At the DFT-r2SCAN level, MgMnGe (space group P4/nmm) shows a modulus of rigidity (G) of 46 GPa and a Young modulus of 112 GPa.
According to DFT-r2SCAN, the barium mercury arsenide BaHg2As2 (space group P-3m1) has a modulus of rigidity (G) of 19 GPa and a Young modulus of 51 GPa.
At the r2SCAN+rVV10 level, WNBr3 (space group Cmc21) shows a modulus of rigidity (G) of 7 GPa and a Young modulus of 17 GPa.
According to r2SCAN+rVV10, the zinc nickel telluride ZnNiTe (space group F-43m) has a modulus of rigidity (G) of 33 GPa and a Young modulus of 90 GPa.